{"compound": "orthorhombic Hf2AlN", "space_group": "Immm, orthorhombic", "method": "optB86b-vdW", "DOS within ~0.2 eV of EF [states/eV per atom]": 0.547, "mean magnitude of the group velocity on the Fermi surface [10⁵ m/s]": 4.150}
{"compound": "AlB2-type hafnium diboride", "space_group": "P6/mmm, hexagonal", "system": "uniaxial [11-20] strain of +3%", "method": "TM", "DOS within ~0.2 eV of EF [states/eV per atom]": 0.100, "strain energy [meV/atom]": 15.38, "σ_uniaxial (tensile > 0) [GPa]": 16.59}
{"compound": "orthorhombic ordered Zr0.25Ti0.75C", "space_group": "Pmmm, orthorhombic", "method": "optB88-vdW", "DOS within ~0.2 eV of EF [states/eV per atom]": 0.152}
{"compound": "trigonal HfV2S4Se2", "space_group": "P-3m1, trigonal", "system": "using the TiV2S4Se2 cell parameters", "method": "rVV10+SOC", "DOS within ~0.2 eV of EF [states/eV per atom]": 0.369, "maximum local spin moment [μ_B]": 0.936, "maximum magnitude of the site-projected orbital moment [μ_B]": 0.008}
{"compound": "tetragonal ordered In0.5Al0.25Ga0.25Te", "space_group": "I-42m, tetragonal", "method": "LDA", "DOS within ~0.2 eV of EF [states/eV per atom]": 0.175}
{"compound": "GaGeAs", "space_group": "R-3m", "system": "on the lattice of GaGeSb", "method": "r2SCAN", "DOS within ~0.2 eV of EF [states/eV per atom]": 0.037}
{"compound": "rhombohedral ordered Sr0.5Ca0.5Br", "space_group": "R-3m, rhombohedral", "system": "uniaxial ε_[1-100] = +3%, ε⊥ = 0", "method": "optB86b-vdW", "DOS within ~0.2 eV of EF [states/eV per atom]": 0.609, "mean magnitude of the group velocity on the Fermi surface [10⁵ m/s]": 3.257}
{"compound": "cubic Ti3Cu", "space_group": "Pm-3n, cubic", "system": "using the Ti3Pd cell parameters", "method": "r2SCAN", "DOS within ~0.2 eV of EF [states/eV per atom]": 1.169}
{"compound": "Lu3GaN", "space_group": "Pm-3m", "system": "on the lattice of Sc3GaN", "method": "WC", "DOS within ~0.2 eV of EF [states/eV per atom]": 0.289}
{"compound": "Zr2WGe2Si4", "space_group": "C222", "system": "on the lattice of Ta2WGe2Si4", "method": "BLYP", "DOS within ~0.2 eV of EF [states/eV per atom]": 0.231}
{"compound": "RhCu2Al", "space_group": "F-43m", "method": "PBEsol", "DOS within ~0.2 eV of EF [states/eV per atom]": 0.433, "mean magnitude of the group velocity on the Fermi surface [10⁵ m/s]": 6.515, "c11 [GPa]": 174.4, "c12 [GPa]": 187.0, "c44 [GPa]": 110.2, "free-carrier plasma energy averaged over all directions [eV]": 6.770}
{"compound": "rhombohedral TaNb2Au6", "space_group": "R-3m, rhombohedral", "method": "r2SCAN", "DOS within ~0.2 eV of EF [states/eV per atom]": 0.274}